With PBEsol, we obtain for Ru(0001) with a 1 ML pseudomorphic Au cap (remark: the added element's arrangement is assumed) an electron work function of 5.16 eV.

Calculations on an ordered monolayer of the silanetriol C2H8O3Si (O-H* + R-Si(OH)3 → O-Si(OH)2R* + H2O, R = ethyl) on silanol-terminated (101) alpha-cristobalite SiO$_2$ with 4.9 Q³ Si-OH sites per nm² (grafting density 4.9 molecules/nm², 2 per simulation cell) with rev-vdW-DF2 (remark: the silanes aren't cross-linked) yield an average number of bonds anchoring the adsorbate to the surface of 1 per molecule and an average Si(molecule)–O(surface) bond distance of 1.69 angstrom.